First-principles data

c-Zr3N4 (I-43d), Si on N's site; r2SCAN with HSE06 band edges (remark: further charges may be stable); zero-phonon line (ZPL) for hole capture at q = -1: 1.18 eV; relaxation energy for hole capture in charge state -1: 0.43 eV; mean phonon energy ħω for hole capture at q = -1: 37 meV; lower limit of the Huang-Rhys parameter for hole capture at q = -1: 11.6; classical barrier ΔEb for non-radiative hole capture in the -1 charge state: 0.33 eV; vertical emission energy for radiative hole capture by the -1 state: 0.75 eV
4H-SiC (P63mc), C–P complex (C_i–P_C); DFT-HSE06 (remark: P_C–C_i(0) is lower with its parts further apart); complex binding energy for P_C^+ + C_i^- -> (P_C-C_i)^0 (energy released on pairing): 0.54 eV
(100)-oriented W2FeB2 surface (P4/mbm), half a plane of Fe termination above B; DFT-r2SCAN; magnetic moment within the atomic spheres of the uppermost Fe atoms: 2.97 μB
monoclinic HfO2 (P21/c), La on Hf's site next to Mg on Hf's site; DFT-HSE06 (remark: the host may rearrange around La_Hf–Mg_Hf(+2); the host may rearrange around La_Hf(+1); the host may rearrange around Mg_Hf(+1)); complex binding energy for La_Hf^+ + Mg_Hf^+ -> (La_Hf-Mg_Hf)^2+ (energy released on pairing): 0.53 eV
K2NiF4-type Ca2GeO4 (I4/mmm), interstitial Ge; DFT-HSE06; charge-state transition level (4+/2+) referenced to the VBM: 2.50 eV; charge-state transition level (4+/2+) under the CBM: 2.59 eV; charge-state transition level (2+/0) referenced to the VBM: 3.28 eV; charge-state transition level (2+/0) under the CBM: 1.80 eV; charge-state transition level (0/−) referenced to the VBM: 3.68 eV; charge-state transition level (0/−) under the CBM: 1.41 eV
Cu2CdSi0.5Ge0.5S4 (Pmn21), random alloy; DFT-HSE06; calculated band-gap energy (incl. SOC): 1.96 eV; calculated bowing constant of the band gap: 0.15 eV
(110)-oriented MnIr4 surface (I4/m), half a plane of Mn termination above Ir; DFT-r2SCAN; magnetic moment within the atomic spheres of the uppermost Mn atoms: 4.11 μB
perovskite LaLuO3, vanadium dopant on a Lu site; DFT-HSE06; charge-state transition level (2+/+) referenced to the VBM: 1.56 eV; charge-state transition level (2+/+) under the CBM: 4.80 eV; charge-state transition level (+/0) referenced to the VBM: 2.46 eV; charge-state transition level (+/0) under the CBM: 3.90 eV; charge-state transition level (0/−) referenced to the VBM: 3.85 eV; charge-state transition level (0/−) under the CBM: 2.51 eV
(10-11)-oriented DyMo6S8 surface (R-3), half a plane of Dy termination above S; DFT-r2SCAN; WF: 4.8 eV
(103)-oriented ErMn2Si2 surface (I4/mmm), Mn termination above Si; DFT-r2SCAN; scalar surface stress ½ Tr f (positive if tensile): -0.5 N/m
(100)-oriented ordered Cd0.25Zn0.75O surface (Pmn21), O termination above 2 Zn, from the bulk band edges; DFT-r2SCAN; CBM depth below vacuum: 5.6 eV
alpha-PbO2-type GeO2 (Pbcn), H interstitial; r2SCAN with HSE06 band edges; charge-state transition level (+/0) referenced to the VBM: 3.96 eV; charge-state transition level (+/0) under the CBM: 0.02 eV